Simulation summary

| Compound | Symmetry | Case | Method | Remark | Result |
|---|---|---|---|---|---|
| ordered VSe0.75S1.25 | Cm | - | r2SCAN+D3(BJ) | - | average bond length from Se to its 3 closest atoms 2.494 Å; average bond length from S to its 3 closest atoms 2.352 Å |
| Mg3Hg4S5Se2 | R3m | - | r2SCAN+rVV10 | - | V/N 25.2 Å³ per atom |
| Ba2SrZr3O9 | P3m1 | - | r2SCAN meta-GGA | - | conduction-band effective mass 0.51 mₑ |
| ZrRh2Cu | Fm-3m | fixed NbRh2Cu cell | GGA-PBEsol | - | average DOS within approximately ±0.2 eV of the Fermi level 0.883 states/eV per atom; ⟨vF⟩ 2.608 10⁵ m/s; isotropically averaged Drude plasma energy 4.106 eV; direction-averaged ρλ 10.07 10⁻¹⁶ Ω m² |
| LiAcPH | P4/nmm | - | GGA-PBEsol | - | C13 49.83 GPa; C33 48.19 GPa; C44 58.08 GPa; Poisson's ratio (Hill) 0.237; speed of sound (longitudinal, polycrystalline) 4.137 km s⁻¹; shear sound speed (polycrystalline) 2.430 km s⁻¹ |
| ordered Mg0.25Cd0.25Zn0.5S | I-42m | - | r2SCAN meta-GGA | - | conduction-band effective mass 0.21 mₑ |
| Na2YSbSe4 | P2/m | - | GGA-PBEsol | - | softest optical mode frequency at q = 0 (negative if unstable) 57.47 cm⁻¹; mean electronic dielectric constant ε∞ 8.553; zero-frequency electronic refractive index (directional average) 2.925 |
| LiRuBr4 | I-4 | - | r2SCAN+rVV10 | - | enthalpy of formation -0.72 eV/atom |
| CaZn2Al2 | P4/mmm | - | r2SCAN meta-GGA | - | ρλ product along [001] 17.86 10⁻¹⁶ Ω m² |
| ordered Mg0.5Hg0.5S | R-3m | at p = 6 GPa | QSGW | - | theoretical direct band gap 3.510 eV |
| L10 MnAl | - | - | rev-vdW-DF2 | - | total magnetic moment per atom 1.13 μB/atom |
| Y2RhNi | P4/mmm | - | PET-OMat-S (machine-learned potential) | - | V/N 19.8 Å³ per atom |
| Y2SnSe4 | C2/m | - | DFT-LDA | - | bulk modulus B0 47 GPa |
| Pd3S2 | R32 | - | MACE-MPA-0 (machine-learned potential) | - | softest optical mode frequency at q = 0 (negative if unstable) 75.25 cm⁻¹ |
| AgAlS2 | P-4m2 | at p = 1 GPa | r2SCAN+D3(BJ)-ATM | without LO-TO splitting | ω_max(Γ) 481 cm⁻¹ |
| ordered Cs0.5K0.5SbS0.5Se1.5 | P1 | ε_biax = -1.5% in the (001) plane | HSE06 hybrid DFT | - | theoretical band gap Eg 2.26 eV |